Computed values

Formula  Space group  System  Method  Remark  Result
cubic Ti₆Ga₂C  Fm3̄m  -  PBEsol+DMFT  -  maximum dynamically screened moment of a d shell in the paramagnetic state 0.271 μ_B; max. d-shell μ_inst 1.631 μ_B; m*/m_band 1.240
orthorhombic Ba₂CuO₃  Immm  -  PBEsol+DMFT  -  maximum dynamically screened moment of a d shell in the paramagnetic state 0.051 μ_B; max. d-shell μ_inst 0.688 μ_B
triclinic Cr₅NiS₈(100)  P1̄  film 10.1 angstroms in thickness  PBEsol+DMFT  not the ground state  maximum dynamically screened moment of a d shell in the paramagnetic state 2.713 μ_B; max. d-shell μ_inst 3.058 μ_B
cubic cesium manganese chloride  Pm3̄m  neutral H in an interstitial position (Hᵢ), cell size N_atoms = 30  PBEsol+DMFT  -  maximum dynamically screened moment of a d shell in the paramagnetic state 4.863 μ_B; max. d-shell μ_inst 4.877 μ_B
AlB2-type chromium diboride  -  Zr dopant on a Cr site (Zr_{Cr}), 1 in every 8 substituted  PBEsol+DMFT  -  maximum dynamically screened moment of a d shell in the paramagnetic state 1.204 μ_B; max. d-shell μ_inst 2.203 μ_B
Rh₂Co  -  (0001) thin film, around 13 Å thick, {111} surface in the parent cubic setting, substitutional Ru on the outermost Rh sites  PBEsol+DMFT  -  maximum dynamically screened moment of a d shell in the paramagnetic state 0.915 μ_B; max. d-shell μ_inst 1.711 μ_B; m*/m_band 1.922
tetragonal CaZrIr₄Si₄  P4/mmm  Ru dopant on an Ir site (Ru_{Ir}), 1 in every 12 substituted  PBEsol+DMFT  -  maximum dynamically screened moment of a d shell in the paramagnetic state 0.039 μ_B; max. d-shell μ_inst 1.384 μ_B
corundum-type vanadium sesquioxide  -  -  PBEsol+DMFT  -  maximum dynamically screened moment of a d shell in the paramagnetic state 1.625 μ_B; max. d-shell μ_inst 2.059 μ_B
orthorhombic Pd₂Au₅Zn  Pbam  -  PBEsol+DMFT  -  maximum dynamically screened moment of a d shell in the paramagnetic state 0.009 μ_B; max. d-shell μ_inst 0.585 μ_B
Ti3Co4Al  Fmmm  -  PBEsol+DMFT  -  maximum dynamically screened moment of a d shell in the paramagnetic state 0.415 μ_B; max. d-shell μ_inst 1.604 μ_B; m*/m_band 1.667
monoclinic MgNi₅As₂  C2/m  -  PBEsol+DMFT  -  maximum dynamically screened moment of a d shell in the paramagnetic state 0.115 μ_B; max. d-shell μ_inst 0.997 μ_B; m*/m_band 1.414
Mg3BN3  P4/mmm  Fe substituting for B, 1 in 8  PBEsol+DMFT  -  maximum dynamically screened moment of a d shell in the paramagnetic state 2.766 μ_B; max. d-shell μ_inst 2.894 μ_B